Simulation summary

We ran r2SCAN meta-GGA on C5OsSe5 (C2/c) and found that its me* is 1.89 m_0.
When Pt₃CuAl₄ (Pmmm) is calculated with r2SCAN meta-GGA, the volume per atom is 14.1 A^3/atom.
When GaGe (F-43m) is calculated with DFT (PBEsol), the N(E) within ~0.2 eV of EF is 0.582 states/eV per atom, the average electron speed at the Fermi level is 7.652 10⁵ m/s, the elastic stiffness coefficient c11 is 54.37 GPa, the elastic stiffness coefficient c12 is 58.40 GPa and the elastic stiffness coefficient c44 is -0.54 GPa.
When PdPt5B2 (Immm) (on the lattice of PdNi5B2) is calculated with r2SCAN meta-GGA, the Debye temperature ΘD from the average sound velocity is 391.1 K.
When MgCd5O6 (P31m) is calculated with M05-2X, the calculated Eg^dir is 4.494 eV.
When MgPbSn2Se4 (P2/m) (+1.8% shear strain between [100] and [010]) is calculated with r2SCAN meta-GGA, the calculated energy gap is 0.00 eV.
We ran MACE-MPA-0 (machine-learned potential) on V₂Al₅Fe (Cmmm) and found that its formation energy from the elements is -0.18 eV per atom.
We ran SOGGA on Zr₆C₃N (C2) and found that its formation energy from the elements is -1.00 eV per atom.
We ran DFT (PBEsol) on W₃ReO₁₂ (Cm) and found that its volume per atom is 13.7 A^3/atom.
We ran r2SCAN meta-GGA on Hf3Au (P4/mmm) and found that its calculated energy gap is 0.00 eV.
We ran rev-vdW-DF2 on TiTeSe₂ (Pm) (uniaxial strain ε = +1.2% along [100]) and found that its volume per atom is 23.2 A^3/atom.
When Ca₅Au₄Mg (P4/mmm) (uniaxial strain ε = -2.4% along [001]) is calculated with r2SCAN meta-GGA (remark: doubtful), the N(E) within ~0.2 eV of EF is 0.646 states/eV per atom and the strain-induced change in total energy is 1.941 meV atom⁻¹.
When La₂Pd₃Au₄ (Fmmm) is calculated with r2SCAN meta-GGA, the lattice parameter a is 5.487 Å, the unit-cell edge length b is 9.402 Å, the cell parameter along the c axis is 13.98 Å, the D_calc is 12.75 g/cm3, the average nearest-neighbour interatomic distance is 2.850 Å and the shortest La nearest-neighbour distance is 3.164 Å.
We ran PET-MAD-S 1.6 (machine-learned potential) on Ba₃CaTe₂Se₂ (Cmmm) and found that its volume per atom is 37.5 A^3/atom.
We ran HSE06+D3 on N (P4₂/mnm) (at 4 gigapascals) and found that its me* is 0.87 m_0.
When Au2ZnGa3 (P-4m2) is calculated with r2SCAN meta-GGA, the volume per atom is 18.6 A^3/atom.